Simulation summary

Calculations on the reaction O-SiH3* + MeOH → O-SiH2(OMe)* + H2 (co-reactant's ligand exchange; following O-H* + SiH3(NiPr2) → O-SiH3* + HNiPr2; the grafted Si is bonded to one O of the surface) on α-cristobalite SiO2(101) slab with 4.9 single Si–OH groups per square nanometer of surface (1.63 nm² surface cell) with transition-state theory on r2SCAN+rVV10 (remark: this method missed its lab check on barriers; a higher saddle may lie on the way) yield a log10 of the rate of crossing the barrier in s⁻¹ (from the gas at 1 Torr, per free site, 100 °C) of -6.9, a log10 of the rate of crossing the barrier in s⁻¹ (from the gas at 1 Torr, per free site, 200 °C) of -5.5, a log10 of the rate of crossing the barrier in s⁻¹ (from the gas at 1 Torr, per free site, 300 °C) of -4.7, a log10 of the rate of crossing the barrier in s⁻¹ (from the gas at 1 Torr, per free site, 400 °C) of -4.0, a log10 of the rate constant of crossing the barrier in s⁻¹ (from the adsorbed state, 100 °C) of -6.0 and a log10 of the rate constant of crossing the barrier in s⁻¹ (from the adsorbed state, 200 °C) of -2.6.

With transition-state theory on r2SCAN+rVV10, we obtain for the reaction SbH3(g) → SbH2* + H* (dissociative adsorption; SbH2 goes to the Ge adatom and H to the Ge rest atom) at an adatom and the nearest rest atom (bare Ge and bare Ge) on clean germanium (111) surface with a 2×2 array of adatoms (surface cell area 1.66 nm²) (remark: this method missed its lab check on barriers; a barrierless path may exist; a lower path may exist) a log10 of the rate of crossing the barrier in s⁻¹ (from the gas at 1 Torr, per free site, 300 °C) of 2.3, a log10 of the rate of crossing the barrier in s⁻¹ (from the gas at 1 Torr, per free site, 400 °C) of 2.3, a log10 of the rate of crossing the barrier in s⁻¹ (from the gas at 1 Torr, per free site, 500 °C) of 2.3, a log10 of the rate constant of crossing the barrier in s⁻¹ (from the adsorbed state, 300 °C) of 9.0, a log10 of the rate constant of crossing the barrier in s⁻¹ (from the adsorbed state, 400 °C) of 9.3 and a log10 of the rate constant of crossing the barrier in s⁻¹ (from the adsorbed state, 500 °C) of 9.6.